First-principles data

DFT (PBE) predicts that Eu2RhSi in Amm2 has an E_f of -0.6 eV atom⁻¹.
r2SCAN+U gives Cs2FeCl6 in Fm-3m an E_f of -1.5 eV atom⁻¹.
r2SCAN meta-GGA predicts that rhombohedral Mo₆BaS₈ in No. 148 has an E_f of -1.1 eV atom⁻¹.
DFT (PBE) gives triclinic tungsten thiotetrachloride (WSCl₄) in No. 2 an E_f of -0.9 eV atom⁻¹.
r2SCAN+rVV10 predicts that AgBiI4 in P2/m has an E_f of -0.4 eV atom⁻¹.
r2SCAN+rVV10 predicts that trigonal Al₂Mg₂S₅ in No. 164 has an E_f of -1.5 eV atom⁻¹.
r2SCAN meta-GGA predicts that monoclinic Ni₂SiP₃ in No. 6 has an E_f of -0.4 eV atom⁻¹.
DFT (PBEsol) predicts that hexagonal ZnHgZr in No. 186 has an E_f of -0.3 eV atom⁻¹.
r2SCAN+D4 gives orthorhombic P₂H₆O₂ in No. 67 an E_f of -0.6 eV atom⁻¹.
r2SCAN+rVV10 predicts that PtPoO4 in Cmmm has an E_f of -0.8 eV atom⁻¹.
r2SCAN meta-GGA gives VRuP in Pnma an E_f of -0.8 eV atom⁻¹.
r2SCAN meta-GGA gives La2Lu2IrAu3 in Pm an E_f of -0.9 eV atom⁻¹.